{"compound": "amorphous In-Ga-Zn oxide (In:Ga:Zn = 3:2:1)", "system": "13 O atoms (those within 4 Å of the defect) at interstitial H (charge -1; as H on metal; nearest metals In at 1.8 Å, Ga at 2.5 Å, Zn at 2.7 Å, In at 3.0 Å and Ga at 3.1 Å)", "method": "r²SCAN", "remark": "not checked against measurements; a learned potential made the glass; usually not the lowest form at this charge; without the cell's charged background, about 0.2 eV higher per unit of positive charge", "site-averaged initial-state O 1s CLBE shift relative to the same sites without the defect [eV]": -0.20}
{"compound": "amorphous In-Ga mixed oxide with a molar In-to-Ga ratio of 1:2", "system": "15 O atoms (those within 4 Å of the defect) at an O vacancy holding one H (charge -1; as H on metal; the missing O was bonded to 2 In and 1 Ga; nearest metals In at 1.6 Å, Ga at 1.8 Å, In at 2.5 Å, Ga at 3.1 Å and Ga at 3.3 Å)", "method": "r²SCAN", "remark": "not checked against measurements; a learned potential made the glass; metals trap two of the electrons, and in HSE06 such forms are almost never as stable as charge +1; without the cell's charged background, about 0.2 eV higher per unit of positive charge", "site-averaged initial-state O 1s CLBE shift relative to the same sites without the defect [eV]": -0.17}
{"compound": "non-crystalline In–Ga–Zn oxide with [In]:[Ga]:[Zn] = 1:3:6", "system": "84 O atoms, undefected host, quenched structure no. 8", "method": "r²SCAN", "remark": "not checked against measurements; a learned potential made the glass", "mean O 1s core-level binding-energy shift in the initial-state approximation for the 4 sites coordinated by 1 In and 2 Zn, referenced to the mean of all O sites [eV]": -0.54, "mean O 1s core-level binding-energy shift in the initial-state approximation for the 7 sites coordinated by 1 In and 3 Zn, referenced to the mean of all O sites [eV]": -0.08, "initial-state O 1s core-level shift (CLS) from the mean binding energy of all O sites, averaged over the 3 with 3 Zn nearest neighbours [eV]": -0.55, "initial-state O 1s core-level shift (CLS) from the mean binding energy of all O sites, averaged over the 6 with 4 Zn nearest neighbours [eV]": 0.12}
{"compound": "non-crystalline In–Ga–Zn oxide with [In]:[Ga]:[Zn] = 5:1:6", "system": "13 non-hydroxyl O atoms (those within 4 Å of the defect) at interstitial H (charge +1; as a hydroxyl; nearest metals Zn at 2.5 Å, Zn at 2.5 Å, Zn at 2.5 Å, Zn at 2.6 Å and Zn at 2.8 Å)", "method": "r²SCAN", "remark": "not checked against measurements; a learned potential made the glass; includes a lasting rearrangement of the glass; without the cell's charged background, about 0.2 eV higher per unit of positive charge", "site-averaged initial-state O 1s CLBE shift relative to the same sites without the defect [eV]": 0.05}
{"compound": "amorphous In-Zn oxide (In:Zn = 1:2)", "system": "11 O atoms (those within 4 Å of the defect) at an O vacancy (charge +2; the missing O was bonded to 1 In and 3 Zn; nearest metals Zn at 2.0 Å, Zn at 2.1 Å, Zn at 2.5 Å, In at 2.8 Å and In at 2.9 Å)", "method": "r²SCAN", "remark": "not checked against measurements; a learned potential made the glass; includes a lasting rearrangement of the glass; without the cell's charged background, about 0.2 eV higher per unit of positive charge", "site-averaged initial-state O 1s CLBE shift relative to the same sites without the defect [eV]": 0.33}
{"compound": "amorphous Ga-Zn mixed oxide with a molar Ga-to-Zn ratio of 1:5", "system": "13 non-hydroxyl O atoms (those within 4 Å of the defect) at interstitial H (charge -1; as a hydroxyl; nearest metals Zn at 2.5 Å, Zn at 2.5 Å, Zn at 2.6 Å, Zn at 2.6 Å and Zn at 2.9 Å)", "method": "r²SCAN", "remark": "not checked against measurements; a learned potential made the glass; it may ionize in a larger cell; metals trap two of the electrons, and in HSE06 such forms are almost never as stable as charge +1; includes a lasting rearrangement of the glass; without the cell's charged background, about 0.2 eV higher per unit of positive charge", "site-averaged initial-state O 1s CLBE shift relative to the same sites without the defect [eV]": -0.09}